CCHCCHC(a) → CHCCHC(a) + C(a) on the ruthenium (10$\bar{1}$1) surface by rev-vdW-DF2 (remark: not checked against measurements) → reaction energy with each species adsorbed separately -0.76 eV
clean Mo(110) surface, reaction HfCl4 → HfCl3* + Cl*, 1.12 nm² surface unit cell by optB88-vdW//r2SCAN+rVV10 (remark: not checked against measurements; the product is barely a minimum) → reaction energy with the products still adsorbed, referenced to the separated reactants -2.76 eV
CHCCCH$_2$CHCO* → CHCH$_2$CCCH* + CO* on Rh(211) by r2SCAN+rVV10//rev-vdW-DF2 (remark: not checked against measurements; the slab's lower magnetic state isn't used) → reaction energy with each species adsorbed separately -0.72 eV
a-Al$_2$O$_3$ slab with 7.2 surface OH per nm², reaction O-H* + AlMe2(OiPr) → O-AlMe2* + iPrOH (AlMe2(OiPr) = isopropoxodimethylaluminium) at a full inhibitor layer of aniline (bound by aniline + OH* → C6H6N* + H2O; 4.5 per nm²), less one molecule per cell,, 1.11 nm² surface unit cell by HSE06-D3(BJ)//r2SCAN+rVV10 (remark: not checked against measurements; one patch of a glass that a learned potential made; the slab has a lower form) → reaction energy with the products still adsorbed, referenced to the separated reactants -0.88 eV, ΔE, separated reactants → separated products 0.06 eV
a-SiO$_2$ slab with 4.1 surface OH per nm², reaction ethanedithiol → C2H5S2* + H* (by S-H scission, opening one of the surface's Si-O bonds; ethanedithiol = 1,2-ethanedithiol), 1.45 nm² surface unit cell by rev-vdW-DF2//r2SCAN+rVV10 (remark: not checked against measurements; one patch of a glass that a learned potential made; the slab has a lower form) → reaction energy with the products still adsorbed, referenced to the separated reactants -0.36 eV